Simulation summary

Task: estimate the LAK result for tetragonal Zn4FeSc2Ge2 in I4/mmm, No. 139 (constrained to the Sc2FeAl4Ge2 lattice).
Answer: net magnetic moment μ 0.27 Bohr magnetons per atom

Q: What does BEEF-vdW give for tetragonal Fe2UGe2 in I4/mmm, No. 139?
A: The cell volume per atom is 16.0 Å3/atom.

Task: estimate the DFT-PBEsol result for tetragonal ordered LaAs0.8Sb0.2 in I4/mmm, No. 139 ((001) biaxial strain, ε = +0.75%).
Answer: cell volume per atom 29.9 Å3/atom

Task: estimate the r2SCAN+D3(BJ) result for monoclinic C5FeO5 in C2/c, No. 15 ((001) biaxial strain, ε = -1%).
Answer: strain energy 0.150 meV/atom and mean biaxial stress (tension positive) -0.166 GPa

Task: estimate the PET-MAD-S 1.6 (machine-learned potential) result for orthorhombic Ge3Sn2SeTe4 in Imm2, No. 44.
Answer: softest optical mode frequency at q = 0 (negative if unstable) -111.3 1/cm

Q: What does DFT-r2SCAN give for Cd2SeTe in P-4m2 (+2% uniaxial strain along [100])?
A: The lattice constant c is 6.233 Å, the density ρ is 5.569 g/cm^3, the average nearest-neighbour interatomic distance is 2.723 Å, the minimum distance from Te to its nearest neighbors is 2.816 Å, the first-shell Te bond distance (max.) is 2.823 Å and the average Poisson strain is -0.713 %.

Task: estimate the MACE-MPA-0 (machine-learned potential) result for BaGeS2O8 in R-3m.
Answer: cell volume per atom 13.6 Å3/atom

Q: What does DFT (LDA) give for body-centered cubic Ta?
A: The density of states within about 0.2 eV of the Fermi energy is 1.305 states/eV per atom and the Fermi velocity averaged over the Fermi surface is 6.244 10⁵ m/s.